Computed values

Within PBEsol, a sheet of VTe5 (space group Cmcm) (2 layers) (remark: doubtful) is found to have a spin polarization near the Fermi level of 56.92 %. MnCu<sub>2</sub>Al Heusler alloy(110) (4.1 Å film) was studied in PBEsol (remark: doubtful), where its spin polarization near the Fermi level equals -3.01 %. NdCoGe<sub>2</sub> (space group #63) was studied in PBEsol, where its spin polarization near the Fermi level equals 67.04 % and its highest spin moment of any atom equals 3.175 Bohr magnetons. Within rVV10, a nanosheet of ZrVSnSe<sub>6</sub> (space group #8) (1 layer) (remark: doubtful) is found to have a spin polarization near the Fermi level of 52.58 %. The (100) surface of YFeIrSi2 (space group I-4m2) (6.0 Å film) was studied in r2SCAN (remark: doubtful), where its spin polarization near the Fermi level equals 1.09 %. Within HSEsol, an aluminum dopant on a germanium site (next to 6 Fe and 3 Ta) in TaFeGe (space group #189) (16.7% Al) is found to have a spin polarization near the Fermi level of 5.69 % and a highest spin moment of any atom of 2.812 Bohr magnetons. A neutral Cr vacancy in CrMn2Si (space group P4/mmm) (32-atom cell) was studied in r2SCAN (remark: doubtful), where its spin polarization near the Fermi level equals -69.36 % and its highest spin moment of any atom equals 2.037 Bohr magnetons. Within LDA, a vanadium dopant on a palladium site in PdAl (space group #198) (3.12% V) is found to have a spin polarization near the Fermi level of 8.09 %, a total spin magnetic moment of the cell of 2.943 Bohr magnetons and a highest spin moment of any atom of 2.181 Bohr magnetons. Within PBEsol, a zirconium dopant on a vanadium site in MgV<sub>2</sub>Ga<sub>4</sub> (space group #139) (1 in 8) (remark: doubtful) is found to have a spin polarization near the Fermi level of -4.43 %, a total spin magnetic moment of the cell of 0.706 Bohr magnetons and a highest spin moment of any atom of 1.012 Bohr magnetons. A bismuth dopant on a manganese site (12-fold site) in Mn<sub>4</sub>N (space group #221) (3.12% Bi) was studied in PBEsol (remark: doubtful: the cells may be in different spin or electronic states, so their differences needn't come from the stated change), where its spin polarization near the Fermi level equals -26.49 %, its total spin magnetic moment of the cell equals 6.293 Bohr magnetons and its highest spin moment of any atom equals 3.034 Bohr magnetons. Ni substituting for Mn in L12 MnPt3 (space group Pm-3m) (1 in 8) was studied in OFR2 (remark: doubtful), where its spin polarization near the Fermi level equals 12.45 % and its total spin magnetic moment of the cell equals 30.53 Bohr magnetons. A copper dopant on a zinc site in CoPtZn<sub>2</sub> (space group #225) (1 in 16) was studied in PBEsol (remark: doubtful), where its spin polarization near the Fermi level equals -20.87 %, its total spin magnetic moment of the cell equals 1.494 Bohr magnetons and its highest spin moment of any atom equals 0.272 Bohr magnetons. A gold dopant on a platinum site in FePtPdNi<sub>5</sub> (space group #38) (1 in 4) was studied in PBEsol (remark: doubtful: the average over energy may be far from the value at the Fermi level itself, and can even change the other way), where its spin polarization near the Fermi level equals -49.62 %. The (101) surface of SrCoZnP (space group P4/nmm) (3.5 Å film) was studied in r2SCAN, where its spin polarization near the Fermi level equals -39.81 % and its highest spin moment of any atom equals 0.600 Bohr magnetons. Within PBEsol, HfMnSi (space group #62) (remark: doubtful: the average over energy may be far from the value at the Fermi level itself, and can even change the other way) is found to have a spin polarization near the Fermi level of 17.74 %. CaPdMnGe<sub>2</sub>(100) (space group #119) (4.1 Å film) was studied in r2SCAN+rVV10 (remark: doubtful), where its spin polarization near the Fermi level equals -9.06 %. Within HSEsol, YbCoNiSi2 (space group F222) is found to have a spin polarization near the Fermi level of 10.95 % and a highest spin moment of any atom of 1.221 Bohr magnetons. Within HSE06, a (100) surface slab of Ni<sub>2</sub>AuZn (about 8 Å thick (on the ordered crystal's own axes), with Cu for the outermost Au) (remark: doubtful: the run may have ended in a false, metastable or unconverged electronic or spin state) is found to have a spin polarization near the Fermi level of -5.80 %. Within PBEsol, U<sub>2</sub>Ni<sub>12</sub>P<sub>7</sub> (space group #174) (remark: doubtful) is found to have a spin polarization near the Fermi level of 27.99 %. Within HSE06, a neutral calcium-on-barium antisite defect in BaCaCuBiO<sub>5</sub> (space group #99) (36-atom cell) (remark: doubtful) is found to have a spin polarization near the Fermi level of -33.35 %. Co<sub>2</sub>Ag<sub>2</sub>Cu(11-20) (space group #160) (8.0 Å film) was studied in PBEsol (remark: doubtful), where its spin polarization near the Fermi level equals -60.98 %. A lead dopant on an indium site in InFeF<sub>3</sub> (space group #221) (1 in 8) was studied in r2SCAN+rVV10, where its spin polarization near the Fermi level equals -97.87 %, its total spin magnetic moment of the cell equals 31 Bohr magnetons and its highest spin moment of any atom equals 3.513 Bohr magnetons. Within r2SCAN, PdNiAu<sub>6</sub>(100) (space group #139) (4.0 Å film) (remark: doubtful) is found to have a spin polarization near the Fermi level of -48.09 %. Fe<sub>5</sub>PtPdNi<sub>3</sub>(010) (space group #38) (5.4 Å film) was studied in r2SCAN (remark: doubtful), where its spin polarization near the Fermi level equals -70.97 %.